At the r2SCAN+rVV10 level, the etch step (*Si)(*SiH)SiF2 + H2O2(g) → (*SiH)SiF2(OH) + *Si(OH) (H2O2 breaking the Si-Si back bond; once the site has reacted with 1 HF) on H-Si(110) surface with each top Si atom singly terminated (lateral cell size: 1.25 nm²) shows a change in the cell's outward dipole (after the step, with any gaseous product gone, from the surface before the step) of 0.06 e Å.